Calculated properties

## tetragonal TiNbVBi (I4/mmm)
AM05 results
remark: doubtful: it includes the strain energy of another functional's geometry
Ti₂VBi–Nb₂VBi mixing energy (P4/mmm endmembers as reference): -2.980 meV per atom